fourth transition state in the aqueous cleavage of the Ge-N bond of GeF3-NH2 (a cluster model of the oxidised surface of a nitride of Ge) by HF2⁻, 3 further explicit waters, etchant at 1 mol/L, associative path; at this point: Ge-F forms and H transfer by B3LYP-D4/C-PCM => Ge–N distance to the leaving group 2.001 angstrom, imaginary frequency (absolute value) 80 cm-1, forming Ge–F bond distance 2.829 angstrom, forming bond–leaving group bond angle 69 °
reaction Ru(CH2CHCHCH2)(PhEt)* → Ru(CH2CHCHCH)(PhEt)* + H* on Ru(10-15) precovered with 5.9 NH per nm², 1.69 nm² cell, PhEt: ethylbenzene by harmonic transition-state theory on RPBE//rev-vdW-DF2 (remark: the layer rearranges into a higher form than its reference, and a lower one may exist; the search may have missed a lower arrangement of the layer; may be too fast, as any rise to the separated fragments isn't counted) => log10 of the probability of reaction per impinging gas molecule at 300 °C, provided the layer does not block it -14.0
amorphous InGaZnO4 of low density (5.24 g/cm³), In atom (bonded to 5 O; 3.49 Å from the defect) at an O vacancy with one H 2.5 Å away (charge -1; as H on metal; the missing O was bonded to 1 In and 2 Zn; the metals nearest to the vacant site are Zn at 1.2 Å, In at 1.9 Å, Zn at 2.8 Å, Ga at 3.1 Å and Ga at 3.4 Å) by DFT-r2SCAN (remark: such values missed their lab check, which had only other elements; a learned potential made the glass; metals trap two of the electrons, and in HSE06 such forms are almost never as stable as charge +1) => quadrupole coupling constant C_Q of ¹¹⁵In -296 MHz, EFG asymmetry parameter η 0.43
clean Ta(110), surface Ta atom (bonded to H and 10 Ta, and to N of the adsorbate; 0.1 Å above the adsorbate-free surface's top heavy atom) beside the adsorbed product of the step N2H4 → NHNH2* + H* (N2H4 dissociates at a bond to H), surface coverage 0.81 nm⁻² by RPBE ΔSCF on r2SCAN+rVV10 geometries (remark: the product may have lower forms) => E_B(Ta 4f7/2) (E_F = 0, calibrated to one experimental line) 22.10 eV, binding energy offset of the tantalum 4f7/2 photoemission peak from the substrate's own peak 0.53 eV
zircon-type O4SiZr, pair made of F incorporated on the O sublattice and F incorporated on the O sublattice, charge +1, spin 1/2, about C2 symmetry, nucleus: Si with 4 O at 1.61 to 1.63 Å, 3.6 Å from the atom with the most spin, mean of 2 alike by DFT-HSE06 (remark: this charge is never the stable one; the isotropic part lacks core polarization) => ²⁹Si HFC A_xx (principal value of smallest magnitude) 0.51 MHz, median-magnitude eigenvalue of A(²⁹Si) -0.85 MHz, ²⁹Si A-tensor eigenvalue of greatest magnitude 1.31 MHz
HfO4Zr in Pc, S incorporated on the O sublattice, O site, 2 Hf + 2 Zr neighbours at a mean 2.19 Å, net moment 1 μB at charge +5 and 0 μB at charge +4, metastable form at charge +4 by DFT-HSE06 (remark: it has rearranged away from the named sites; one charge is never the lowest (negative U); an unsure charge correction; a lower structure may be missing; the host also self-traps holes; such energies were too low in their lab check) => E_opt (vertical), hole photoionization to the valence band from charge +5 3.33 eV
α-cristobalite SiO2(101) slab bearing 4.9 single silanols (≡Si-OH) per square nanometer of surface, band of the O-H stretch of OH bonded to Ru (one mode per cell) at the reacting site after the step O-Ru(C5H5)(CO)2* + H2O → O-Ru(OH)(CO)2* + CpH (earlier: RuCpEt(CO)2 binds at O-H and loses Et as C2H6), 1.6 nm² per periodic cell by r2SCAN+rVV10 (remark: the product may have lower forms) => bond length averaged over the stretching bonds 0.961 angstrom, Cartesian spring constant between the bonded atoms along the internuclear axis 50.4 eV/Å²
SiH2Cl2* → SiHCl2* + H* on Co/Si-terminated CoSi(100) with 2.6 acac per nm², 1.56 nm² cell, acac: acetylacetonate by harmonic transition-state theory on RPBE//rev-vdW-DF2 (remark: it may split as it lands; the reactant is unbound in this method, so this means little) => log10(k_f/s⁻¹) at 200 °C 0.5, log10(k_f/s⁻¹) at 300 °C 2.4, log10(k_f/s⁻¹) at 400 °C 3.8
Cl_ad on the Al/Ru-terminated (110) facet of RuAl by detailed balance with unit sticking on r2SCAN+rVV10//rev-vdW-DF2 (remark: the same calculation in rev-vdW-DF2 missed its lab check on binding energies; the slab's lower magnetic state isn't used) => log10 k_des (s⁻¹) at 200 °C -25.8, log10 k_des (s⁻¹) at 300 °C -18.8, log10 k_des (s⁻¹) at 400 °C -13.9
Br-terminated Si(100)-(2×1) (one Br per dimer atom), one impact of a neutral 25 eV Ne atom, at the instant of maximum force on the projectile, normal incidence onto a 0 K slab, aimed 0.1 Å from the highest Si, flight line 0.77 Å from Br (2.1 Å above the top) and 0.10 Å from Si (at the top) by DFT-r2SCAN (remark: not checked against measurements; one trajectory, not a mean) => potential energy referenced to the undisturbed surface and a distant projectile 14.86 eV
Ru at the Σ9 (221)[1-10] symmetric tilt grain boundary in fcc Ir, one solute atom per 0.89 nm² by DFT-r2SCAN (remark: not checked against measurements) => free-surface segregation energy, ΔE_seg^FS, relative to substitutional solute in bulk Ir, for the lowest-energy site on either fracture surface (negative = segregation favored) -0.13 eV
cubic Au in Fm-3m, Zr_Au at the 60° 1/2⟨110⟩ dislocation, b = 1/2⟨110⟩, ξ ∥ ⟨110⟩, (111) glide plane, defect repeated periodically every 8.7 Å along the line by RPBE on PBEsol geometries (remark: the same calculation in r2SCAN missed its lab check in other metals) => defect–dislocation binding energy, positive for attraction -0.04 eV
a parallel bilayer of GaSe-type AlSe on SnS2 in AbC CaaC stacking, sites lettered from the bottom, anions in capitals, strained to a common lattice by DFT (LDA) (remark: not checked against measurements) => energy relative to AbC AbbA stacking 65.64 meV per unit cell, interlayer separation measured between the facing planes of atoms 3.728 angstrom, ΔV (top vacuum − bottom vacuum) 23.7 mV
β-Si3N4 (0001) facet functionalized with OH at 6.0/nm² and NH at 6.0/nm², Ti atom (in C8H25N4Ti; bonded to 4 N, and to O of the surface) of reacted Ti(NMe2)4 (turned into C8H25N4Ti (with H from the slab, on O)), surface coverage 0.67 nm⁻² by PBEsol ΔSCF on r2SCAN+rVV10 geometries (remark: its lab check passed, but had no case like this; the surface is metastable, as it has a lower form; its calibration, in a metal, may not carry over; other products may be lower; less sure for a transition metal in a compound) => BE(Ti 2p3/2) relative to E_vac of the surface prior to adsorption (single-line experimental calibration) 460.91 eV
SiH3N(CH3)2* → SiH2N(CH3)2* + H* on I-precovered, Si-terminated tetragonal MoSi2(112) (5.6 I/nm²), slab cell with a surface area of 1.24 nm² by harmonic transition-state theory on rev-vdW-DF2 (remark: this method missed its lab check on clean surfaces' barriers; the surface itself rearranges; the layer rearranges into a higher form than its reference, and a lower one may exist; the search may have missed a lower arrangement of the layer; any barrier to entering the layer is left out; may be too fast, as any rise to the separated fragments isn't counted) => log10 of the probability of reaction per impinging gas molecule at 300 °C, provided the layer does not block it -7.8
wurtzite GaN in P63mc, W on Ga's site, charge +2, spin 1/2, about Cs symmetry, nucleus: Ga with 4 N at 1.93 to 2.03 Å, 3.28 Å from the atom with the most spin by DD-PBE0 on HSE06 geometries => ⁶⁹Ga quadrupolar coupling constant C_Q 23.8 MHz, ∫(ρ↑ − ρ↓) dV over the atom's Voronoi cell 0.016 electrons